{"formula": "amorphous Ga-Zn oxide (Ga:Zn = 1:1)", "case": "Ga atom (bonded to 5 O; 3.78 Å from the defect) at an O vacancy holding one H (charge +1; as H on metal; the missing O was bonded to 2 Ga and 1 Zn; nearest metals Ga at 1.8 Å, Ga at 2.7 Å, Zn at 3.0 Å, Zn at 3.5 Å and Ga at 3.6 Å)", "xc": "LAK on r²SCAN geometries", "remark": "such values missed their lab check; a learned potential made the glass", "C_Q (e²qQ/h) of ⁷¹Ga [MHz]": -20.1}